With r²SCAN+rVV10//rev-vdW-DF2, we obtain for the reaction MoO2Br2* → MoOBr2* + O* on Si-terminated tetragonal MoSi2(112) precovered with 12.1 O per nm² (1.24 nm² cell) (remark: the same calculation in rev-vdW-DF2 missed its lab check on clean surfaces' barriers; the surface itself rearranges; the layer rearranges into a higher form than its reference, and a lower one may exist; it may split as it lands; the layer has a lower arrangement that the search missed; may include a further rebuilding of the surface; only an estimate, as no saddle converged) an activation energy from the adsorbed reactant of 1.12 eV. Calculations on the dissociation of adsorbed Mo(NH<sub>2</sub>)(PF<sub>3</sub>)<sub>2</sub> into adsorbed Mo(NH)(PF<sub>3</sub>)<sub>2</sub> and H on Mo/N-terminated β-Mo<sub>2</sub>N(001) with r²SCAN+rVV10//rev-vdW-DF2 (remark: the same calculation in rev-vdW-DF2 missed its lab check) yield an activation energy from the adsorbed reactant of 1.34 eV. With r²SCAN+rVV10//rev-vdW-DF2, we obtain for Al(N(CH<sub>3</sub>)<sub>2</sub>)2(EtCp)(a) → Al(N(CH<sub>3</sub>)<sub>2</sub>)(EtCp)(a) + N(CH<sub>3</sub>)<sub>2</sub>(a) on aluminum/Ru-terminated RuAl(110) (remark: the same calculation in rev-vdW-DF2 missed its lab check; an adsorbate's ring lies on the surface, and has nearly left its metal; the slab's lower magnetic state isn't used) an activation energy from the adsorbed reactant of 1.35 eV. Calculations on SiH<sub>3</sub>N(CH<sub>3</sub>)<sub>2</sub>* → SiH<sub>2</sub>N(CH<sub>3</sub>)<sub>2</sub>* + H* on CoSi<sub>2</sub>(111), Si-terminated, 1.3 iPr-amd nm⁻² precoverage (1.49 nm² cell, iPr-amd: N,N'-diisopropylacetamidinate) with RPBE//rev-vdW-DF2 (remark: it may split as it lands; the reactant is unbound in this method, so this means little) yield an activation energy from the adsorbed reactant of 0.45 eV. With r²SCAN+rVV10//rev-vdW-DF2, we obtain for the reaction Pt(CH2CHCH2)2* → Pt(CH2CHCH2)(CH2CHCH)* + H* on Si-terminated PtSi(011) (axes b < a < c) precovered with 5.7 Cl per nm² (1.58 nm² cell) (remark: the same calculation in rev-vdW-DF2 missed its lab check on clean surfaces' barriers; the layer rearranges into a higher form than its reference, and a lower one may exist; the barrier may be too low, as DFT didn't follow the whole path) an activation energy from the adsorbed reactant of 1.03 eV, an apparent activation barrier, referenced to the gas-phase reactant of 0.20 eV and a transition-state destabilization relative to the clean surface, both energies referenced to the gas (positive = less stable) of 3.65 eV. With RPBE//rev-vdW-DF2, we obtain for N<sub>2</sub>H<sub>4</sub>(a) → NH<sub>2</sub>NH(a) + H(a) on the Mo(321) surface with a preadsorbed bromine density of 6.3 atoms/nm² (1.11 nm² cell) (remark: the barrier may be too high, as the path starts above the reactants' lowest state) an activation energy from the adsorbed reactant of 0.73 eV, a reverse activation energy relative to the separately adsorbed products of 1.44 eV and a transition-state destabilization relative to the clean surface, both energies referenced to the gas (positive = less stable) of 0.57 eV. With optB88-vdW//rev-vdW-DF2, we obtain for SiI<sub>2</sub>OC(CH<sub>3</sub>)(CHC(CH<sub>3</sub>)(O))* → acac* + SiI<sub>2</sub>* over NiSi(010), Ni/Si termination, axes b < a < c (acac: acetylacetonate) (remark: the same calculation in rev-vdW-DF2 missed its lab check; the saddle has no imaginary mode on a rigid slab; the barrier may be too low, as DFT didn't follow the whole path) an activation energy from the adsorbed reactant of 0.88 eV. Calculations on the reaction Ru(Me-amd)2(CO)2* → Ru(Me-amd)(CO)2* + Me-amd* on Ru(10-15) precovered with 23.6 B per nm² (1.69 nm² cell, Me-amd: N,N'-dimethylacetamidinate) with RPBE//rev-vdW-DF2 (remark: the search may have missed a lower arrangement of the layer; the barrier may be too low, as DFT didn't follow the whole path) yield an activation energy from the adsorbed reactant of 1.92 eV, a reverse activation energy relative to the separately adsorbed products of 5.43 eV and an apparent activation barrier, referenced to the gas-phase reactant of 0.51 eV. With optB88-vdW//rev-vdW-DF2, we obtain for the reaction Ni(Me-amd)* → Ni(CH3NC(CH3)NCH2)* + H* on Al-terminated Ni2Al3(10-11) (Me-amd: N,N'-dimethylacetamidinate) (remark: the same calculation in rev-vdW-DF2 missed its lab check; the barrier may be too low, as DFT didn't follow the whole path) an activation energy from the adsorbed reactant of 0.74 eV. Calculations on the reaction Ni(iPr-amd)2* → Ni(CH3CH(CH2)NC(CH3)NCH(CH3)CH3)(iPr-amd)* + H* on Al/Ni-terminated NiAl(110) precovered with 21.9 Ni per nm² (1.64 nm² cell, iPr-amd: N,N'-diisopropylacetamidinate) with RPBE//rev-vdW-DF2 (remark: may include the slab's own magnetism; the barrier may be far too high, as the path may not begin at the reactant's lowest pose; the surface itself rearranges; the program warned about an electronic state) yield an activation energy from the adsorbed reactant of 1.45 eV. With r²SCAN+rVV10//rev-vdW-DF2, we obtain for the reaction SiH2Cl2* → SiH2Cl* + Cl* on Si-terminated tetragonal WSi2(112) precovered with 12.9 O per nm² (1.24 nm² cell) (remark: the same calculation in rev-vdW-DF2 missed its lab check on clean surfaces' barriers; the surface itself rearranges; the barrier may be too high, as the path starts above the reactants' lowest state; the layer rearranges into a higher form than its reference, and a lower one may exist; may include a further rebuilding of the surface) an activation energy from the adsorbed reactant of 2.41 eV and a reverse activation energy relative to the separately adsorbed products of 2.75 eV. With rev-vdW-DF2, we obtain for SiH<sub>3</sub>I* dissociation into SiH<sub>2</sub>I* + H* on ScSi(010) (Sc/Si termination, c < a < b setting) (remark: this method missed its lab check; a pose with a barely broken bond is lower; the path may rise further; the barrier may be far too high, as the path may not begin at the reactant's lowest pose; it probably has a faster way to split; only an estimate, as no saddle converged) an activation energy from the adsorbed reactant of 1.19 eV. Calculations on the reaction HfCp2(NH)* → HfCp2* + NH* on Hf/N-terminated HfN(100) with rev-vdW-DF2 (remark: this method missed its lab check; an adsorbate's ring lies on the surface, and has nearly left its metal; the barrier may be far too high, as the path may not begin at the reactant's lowest pose) yield an activation energy from the adsorbed reactant of 2.08 eV. With optB88-vdW//rev-vdW-DF2, we obtain for the reaction Rh(CH2CHCHCH2)(Cp)* → Rh(Cp)* + CH2CHCHCH2* on Rh(111) precovered with 7.6 CO per nm² (1.57 nm² cell) (remark: the same calculation in rev-vdW-DF2 missed its lab check on clean surfaces' barriers; an adsorbate's ring lies on the surface, and has nearly left its metal; a lower path may have been missed; DFT didn't follow the whole path) an activation energy from the adsorbed reactant of 0.96 eV. With optB88-vdW//rev-vdW-DF2, we obtain for the reaction Al(CH3)* → Al* + CH3* on Al-terminated γ-TiAl(110) precovered with 15.3 Al per nm² (1.37 nm² cell) (remark: the same calculation in rev-vdW-DF2 missed its lab check on clean surfaces' barriers) an activation energy from the adsorbed reactant of 0.74 eV, a reverse activation energy relative to the separately adsorbed products of 0.78 eV and a transition-state destabilization relative to the clean surface, both energies referenced to the gas (positive = less stable) of -0.40 eV. Calculations on the reaction SiI3OCH3* → SiI2OCH3* + I* on Si-terminated HfSi(210) (axes b < c < a) with RPBE//rev-vdW-DF2 (remark: an adsorbate has partly split; it probably has a faster way to split) yield an activation energy from the adsorbed reactant of 0.07 eV. With optB88-vdW//rev-vdW-DF2, we obtain for the reaction Ir(C2H4)2(acac)* → Ir(CH3C(O)CC(CH3)O)(C2H4)2* + H* on Ir(111) precovered with 7.4 O per nm² (1.61 nm² cell, acac: acetylacetonate) (remark: the same calculation in rev-vdW-DF2 missed its lab check on clean surfaces' barriers) an activation energy from the adsorbed reactant of 1.47 eV and an apparent activation barrier, referenced to the gas-phase reactant of -0.20 eV. With RPBE//rev-vdW-DF2, we obtain for the reaction Al(N(CH3)2)* → Al* + N(CH3)2* on Al/Rh-terminated RhAl(110) precovered with 15.8 Al per nm² (1.01 nm² cell) (remark: the surface itself rearranges) an activation energy from the adsorbed reactant of 0.40 eV, a reverse activation energy relative to the separately adsorbed products of 0.04 eV and a transition-state destabilization relative to the clean surface, both energies referenced to the gas (positive = less stable) of -0.12 eV. Calculations on the elementary step Ta(NH<sub>2</sub>)I<sub>4</sub>(ad) → TaI<sub>4</sub>(ad) + NH<sub>2</sub>(ad) on ε-TaN(10-11) terminated by N atoms with optB88-vdW//rev-vdW-DF2 (remark: the same calculation in rev-vdW-DF2 missed its lab check; the barrier may be far too high, as the path may not begin at the reactant's lowest pose; only an estimate, as no saddle converged) yield an activation energy from the adsorbed reactant of 1.02 eV. With RPBE//rev-vdW-DF2, we obtain for the reaction Ni(CH2CHCH2)(Cp)* → Ni(cyclo[CCHCHCHCH])(CH2CHCH2)* + H* on Ni-terminated δ-Ni2Si(100) (axes b < a < c) precovered with 3.8 Cl per nm² (1.05 nm² cell) (remark: the layer rearranges into a higher form than its reference, and a lower one may exist; the reactant is unbound in this method, so this means little) an activation energy from the adsorbed reactant of 1.41 eV. Calculations on the reaction SiHCl3* → SiHCl2* + Cl* on Si-terminated IrSi(011) (axes b < a < c) precovered with 3.8 PF3 per nm² (1.57 nm² cell) with RPBE//rev-vdW-DF2 (remark: a lower path, on which other bonds change too, may exist; the reactant is unbound in this method, so this means little) yield an activation energy from the adsorbed reactant of 2.20 eV. With optB88-vdW//rev-vdW-DF2, we obtain for the reaction Cu(acac)2* → Cu(CH<sub>3</sub>C(O)CHC(CH<sub>2</sub>)O)(acac)* + H* on Al-terminated θ-CuAl<sub>2</sub>(001) precovered with 1.6 CH<sub>3</sub>CH(CH<sub>2</sub>)CH<sub>3</sub> per nm² (1.83 nm² cell, acac: acetylacetonate) (remark: the same calculation in rev-vdW-DF2 missed its lab check on clean surfaces' barriers; the surface itself rearranges; a bond is so stretched that an adsorbate may be little more than its pieces; the layer rearranges into a lower form than its reference; an adsorbed state may be short-lived; it may split as it lands; counts from the reactant's rearranged layer) an activation energy from the adsorbed reactant of 1.01 eV. Calculations on AlH(CH<sub>3</sub>)<sub>2</sub>* → AlH(CH<sub>3</sub>)* + CH<sub>3</sub>* over Al<sub>3</sub>Sc(111) terminated by Al and Sc, Cl precoverage 8.6 nm⁻² (1.16 nm² cell) with optB88-vdW//rev-vdW-DF2 (remark: the same calculation in rev-vdW-DF2 missed its lab check on clean surfaces' barriers) yield an activation energy from the adsorbed reactant of 1.25 eV. With RPBE//rev-vdW-DF2, we obtain for CHCHCHCHC* dissociation into CHCHCHC* and CH* on Pt(111) an activation energy from the adsorbed reactant of 1.20 eV. With optB88-vdW//rev-vdW-DF2, we obtain for the reaction Al(CH3)2ClI* → Al(CH3)ClI* + CH3* on Al/Cu-terminated η2-CuAl(001) (axes b < c < a) (remark: the same calculation in rev-vdW-DF2 missed its lab check) an activation energy from the adsorbed reactant of 0.96 eV. Calculations on the reaction CoH(PF3)4* → CoH(PF3)3* + PF3* on Co/Si-terminated CoSi(100) precovered with 2.6 PF3 per nm² (1.56 nm² cell) with RPBE//rev-vdW-DF2 (remark: an earlier saddle may be higher; the reactant is unbound in this method, so this means little) yield an activation energy from the adsorbed reactant of 0.76 eV. With optB88-vdW//rev-vdW-DF2, we obtain for the reaction Ni(CH2CHCH2)(Cp)* → Ni(CH2CHCH)(Cp)* + H* on Si-terminated NiSi2(111) precovered with 5.2 CH3 per nm² (1.15 nm² cell) (remark: the same calculation in rev-vdW-DF2 missed its lab check on clean surfaces' barriers) an activation energy from the adsorbed reactant of 1.25 eV and an apparent activation barrier, referenced to the gas-phase reactant of 0.35 eV.